Simulation summary

NaIn2GaCl4 (space group #10) by PBEsol (remark: without LO-TO splitting) → highest zone-center phonon 162 cm⁻¹
Pt2CoAl3 (space group #123) by PBEsol (remark: without LO-TO splitting) → highest zone-center phonon 353 cm⁻¹